{"formula": "cleavage of the Si–O bond by HF in water for the SiF3-OSi(OH)3 cluster model of SiO2", "case": "cluster-continuum, 1 added explicit waters, etchant at 1 M, addition–elimination via an adduct", "xc": "LC-ωPBE-D3(BJ)/SMD//B3LYP-D4", "remark": "this method missed its lab check; no saddle was found, so a constrained structure stands in for it", "Gibbs free energy of TS3 (Si-O bond cleavage) relative to the separated reactants at 25 °C [kJ/mol]": 43.5}
{"formula": "the aqueous cleavage of the Si-O bond of SiF3-OSiH3 (a cluster model of SiO2) by H3PO4 with H3O⁺", "case": "3 further explicit waters, etchant at 1 mol/L, its parts already together, associative path", "xc": "PBE0-D3(BJ)/SMD//B3LYP-D4", "remark": "this method missed its lab check; no saddle was found, so a constrained structure stands in for it", "Gibbs free energy of TS3 (Si-O bond cleavage) relative to the separated reactants at 25 °C [kJ/mol]": 57.8}